Calculated properties

Crystal	System	Theory	Remark	Result
perovskite SrTiO3 with 1 Zr for Ti in 4 formula units	(001) film at +3% biaxial strain, space group P1, pseudocubic axes a ≤ b	PBEsol on r2SCAN+rVV10 geometries	not checked against measurements; for one orientation of the dopants; its symmetry isn't settled	mean Born effective charge of Sr along a 2.59 e; mean Born effective charge of Sr along b 2.59 e; mean Born effective charge of Sr along c 2.46 e; mean Born effective charge of Zr along a 6.28 e; mean Born effective charge of Zr along b 6.28 e; mean Born effective charge of Zr along c 6.43 e
amorphous SiO$_{2}$ surface bearing 4.1 OH groups per nm²	inhibitor layer of butyltrihydroxysilane (bound by Si(nBu)(OH)3 + H* → SiC4H11O2* + H2O), A = 1.45 nm² per cell	optB88-vdW//r2SCAN+rVV10	r2SCAN+rVV10 missed its lab check on layers' densities and losses; one patch of a glass that a learned potential made; the slab has a lower form	saturation coverage (until sites run out or further molecules gain over 0.5 eV less than the first) 2.8 molecules per nm²